Calculations on CuAlAs₂P₂ (C2) (-1.5% biaxial strain parallel to (001), zero out-of-plane strain) with PBEsol yield a total energy per atom referenced to zero strain of 5.071 meV/atom and a mean in-plane stress (negative in compression) of -2.980 GPa.

Calculations on alpha-cristobalite SiO₂ (P4₃2₁2) (uniaxial [110] strain of +2%, laterally clamped) with PBE yield a total energy per atom referenced to zero strain of 0.849 meV/atom and an applied uniaxial stress (σ > 0 for tension) of 1.133 GPa.

With PET-OMat-S (machine-learned potential), we obtain for ScNb₃ (P2/m) (uniaxial strain ∥ [100]: -3%) a total energy per atom referenced to zero strain of 5.176 meV/atom and an applied uniaxial stress (σ > 0 for tension) of -3.105 GPa.

Calculations on LaAgO₂ (P6̄m2) (-4.5% biaxial strain parallel to (0001)) with PW91 (remark: doubtful: it includes the strain energy of another functional's geometry) yield a total energy per atom referenced to zero strain of 36.84 meV/atom.

With vdW-DF, we obtain for MnSe (R3̄m) (+1% biaxial strain parallel to (0001)) (remark: doubtful: it includes the strain energy of another functional's geometry) a total energy per atom referenced to zero strain of -5.220 meV/atom.

With PBEsol, we obtain for ordered Zr₀.₅Ti₀.₅O₂ (I4̄m2) (uniaxial strain ∥ [110]: -0.5%) a total energy per atom referenced to zero strain of 0.144 meV/atom and an applied uniaxial stress (σ > 0 for tension) of -0.662 GPa.

Calculations on Sn3Si3C4Ge2 (Cm) (+3% biaxial strain in the (001) plane, other dimensions held) with PET-OMAD-S (machine-learned potential) yield a total energy per atom referenced to zero strain of 23.11 meV/atom and a mean in-plane stress (negative in compression) of 7.106 GPa.

Calculations on Na₂TaNbO₆ (R3) (+2% biaxial strain parallel to (0001)) with MACE-MPA-0 (machine-learned potential) yield a total energy per atom referenced to zero strain of 6.742 meV/atom and a mean in-plane stress (negative in compression) of 4.171 GPa.

Calculations on Co₄NiSi₁₀ (C2/m) (uniaxial strain ∥ [001]: -1.6%) with GFN1-xTB (tight binding) yield a total energy per atom referenced to zero strain of 1.008 meV/atom and an applied uniaxial stress (σ > 0 for tension) of -1.495 GPa.

With PBE+U, we obtain for MgCd2Zn3Se6 (P31m) (+2.4% uniaxial strain along [1-100], other dimensions held) (remark: doubtful: it includes the strain energy of another functional's geometry) a total energy per atom referenced to zero strain of -11.50 meV/atom.

Calculations on TaNb₂V₃N₆ (Pm) (uniaxial strain ∥ [010]: -3%) with PET-OMat-S (machine-learned potential) yield a total energy per atom referenced to zero strain of 16.86 meV/atom and an applied uniaxial stress (σ > 0 for tension) of -18.57 GPa.

With MEAM (force field), we obtain for TiNi4Al (F-43m) (-0.8% biaxial strain in the (001) plane) a total energy per atom referenced to zero strain of 1.110 meV/atom and a mean in-plane stress (negative in compression) of -1.834 GPa.

With PET-OMat-S (machine-learned potential), we obtain for ordered Hf₀.₂₅Zr₀.₇₅O₂ (P4̄m2) (-1.5% biaxial strain parallel to (001)) a total energy per atom referenced to zero strain of 8.933 meV/atom and a mean in-plane stress (negative in compression) of -8.453 GPa.

With MACE-MPA-0+D3(BJ) (machine-learned potential), we obtain for Ta₂O₅ (Pmmn) (-1.5% biaxial strain parallel to (010), zero out-of-plane strain) (remark: doubtful) a total energy per atom referenced to zero strain of 11.08 meV/atom and a mean in-plane stress (negative in compression) of -8.762 GPa.

With PET-MAD-S 1.6 (machine-learned potential), we obtain for CuInSe₂ (P3m1) (+1% biaxial strain parallel to (0001)) a total energy per atom referenced to zero strain of 1.792 meV/atom and a mean in-plane stress (negative in compression) of 1.147 GPa.

Calculations on orthorhombic BaTiO₃ (uniaxial strain ∥ [100]: -2.4%) with rigid-ion Morse (force field) (remark: doubtful) yield a total energy per atom referenced to zero strain of 3.204 meV/atom and an applied uniaxial stress (σ > 0 for tension) of -3.463 GPa.

Calculations on ordered InP₀.₆₂₅As₀.₃₇₅ (Pm) (uniaxial [100] strain of +2.4%, laterally clamped) with PBE yield a total energy per atom referenced to zero strain of 4.656 meV/atom and an applied uniaxial stress (σ > 0 for tension) of 2.384 GPa.

With PBEsol, we obtain for IrCo3GeSi3 (R3) (+3% uniaxial strain along [11-20], other dimensions held) a total energy per atom referenced to zero strain of 10.70 meV/atom and an applied uniaxial stress (σ > 0 for tension) of 9.473 GPa.

With GFN1-xTB (tight binding), we obtain for TiO₂-II (uniaxial strain ∥ [001]: -0.5%) a total energy per atom referenced to zero strain of 0.154 meV/atom and an applied uniaxial stress (σ > 0 for tension) of -1.085 GPa.

Calculations on Zn6S5Se (P3m1) (-3% biaxial strain in the (0001) plane) with SevenNet-l3i5 (machine-learned potential) yield a total energy per atom referenced to zero strain of 16.50 meV/atom and a mean in-plane stress (negative in compression) of -4.387 GPa.

With PET-OMAD-S+D3(BJ) (machine-learned potential), we obtain for 3R-WS₂ (-4.5% biaxial strain parallel to (0001), zero out-of-plane strain) a total energy per atom referenced to zero strain of 78.51 meV/atom and a mean in-plane stress (negative in compression) of -18.55 GPa.

Calculations on GaAl₂N₃ (P3m1) (uniaxial strain ∥ [0001]: +2%) with SevenNet-0 (machine-learned potential) yield a total energy per atom referenced to zero strain of 4.729 meV/atom and an applied uniaxial stress (σ > 0 for tension) of 6.890 GPa.

Calculations on ordered NbAs₀.₅P₀.₅ (Imm2) (uniaxial [100] strain of +1%, laterally clamped) with MACE-MPA-0 (machine-learned potential) yield a total energy per atom referenced to zero strain of 1.703 meV/atom and an applied uniaxial stress (σ > 0 for tension) of 3.236 GPa.

With rVV10, we obtain for 2H-WTe2 (P63/mmc) (+1.5% uniaxial strain along [1-100]) a total energy per atom referenced to zero strain of 2.042 meV/atom and an applied uniaxial stress (σ > 0 for tension) of 1.623 GPa.

Calculations on In₂NP (Pmc2₁) (uniaxial strain ∥ [100]: +2%) with r2SCAN+rVV10 yield a total energy per atom referenced to zero strain of 2.893 meV/atom and an applied uniaxial stress (σ > 0 for tension) of 2.308 GPa.

Calculations on Ba₂ZnTeO₆ (Fm3̄m) (-1% biaxial strain parallel to (001)) with PBEsol yield a total energy per atom referenced to zero strain of 1.466 meV/atom and a mean in-plane stress (negative in compression) of -1.677 GPa.

With EAM (force field), we obtain for AuCuAl₄ (I422) (uniaxial strain ∥ [001]: -1%) a total energy per atom referenced to zero strain of 0.248 meV/atom and an applied uniaxial stress (σ > 0 for tension) of -0.458 GPa.

With PET-OMat-S (machine-learned potential), we obtain for Fe₂CoNi (P2/m) (uniaxial strain ∥ [010]: +1%) a total energy per atom referenced to zero strain of 0.573 meV/atom and an applied uniaxial stress (σ > 0 for tension) of 1.609 GPa.

With LDA, we obtain for ordered Sc₀.₅In₀.₅N (P4/mmm) (uniaxial strain ∥ [110]: +1%) a total energy per atom referenced to zero strain of 1.009 meV/atom and an applied uniaxial stress (σ > 0 for tension) of 2.725 GPa.

Calculations on Pb₄SnSe₄Te (R3m) (-0.75% biaxial strain parallel to (0001)) with LDA yield a total energy per atom referenced to zero strain of 0.750 meV/atom and a mean in-plane stress (negative in compression) of -0.575 GPa.

Calculations on TiTaAl₄ (Imma) (+2.4% biaxial strain parallel to (100), zero out-of-plane strain) with SevenNet-0 (machine-learned potential) yield a total energy per atom referenced to zero strain of 13.02 meV/atom and a mean in-plane stress (negative in compression) of 5.215 GPa.

Calculations on ScAlIn₂O₆ (R3) (+2.4% biaxial strain parallel to (101̄0)) with PET-OMAD-S (machine-learned potential) yield a total energy per atom referenced to zero strain of 11.37 meV/atom and a mean in-plane stress (negative in compression) of 6.556 GPa.